Computed values

r2SCAN+U fit to orders run on CeCrOsO6 (P312), transition: Curie finished: MFA Curie temperature from a fit to different magnetic orderings = 185 K, θ_CW (fit to energies of magnetic configurations) = -150 K, width of the magnon spectrum from mapping the energies of magnetic orders onto a spin model = 40 meV
r2SCAN run on Li2PtH2 (Immm) finished: mean atomic volume = 9.8 Å^3/atom